Computed values

crystal & case & method & remark & result \\
\hline
wurtzite GaN & complex formed by cadmium replacing gallium and a nitrogen-site vacancy (Cd(Ga)–V(N)), charge +1, spin 1/2, about Cs symmetry, nucleus: Ga with 4 N at 1.89 to 1.96 Å, 3.18 Å from the atom with the most spin & PBEsol on HSE06 geometries & this charge is never the stable one; the sign means little, as η is near 1 & e²qQ/h for ⁶⁹Ga -13.2 MHz \\
beta-Ga2O3 & complex formed by magnesium replacing gallium and zinc replacing gallium (Mg(Ga)–Zn(Ga)), charge -1, spin 1/2, on the Ga site with 4 O at a mean 1.84 Å and the Ga site with 6 O at a mean 2.00 Å, about C1 symmetry, nucleus: Ga with 4 O at 1.83 to 1.87 Å, 3.36 Å from the atom with the most spin & HSE & - & e²qQ/h for ⁶⁹Ga -17.8 MHz; EFG asymmetry (Vxx − Vyy)/Vzz 0.68; net spin within the atom's Voronoi cell -0.002 electrons; net s-electron spin within the atom's projector augmented-wave sphere -0.001 electrons; Np↑ − Np↓ in the atom's PAW sphere -0.002 electrons; d-projected spin magnetization within the atom's PAW sphere 0.001 electrons \\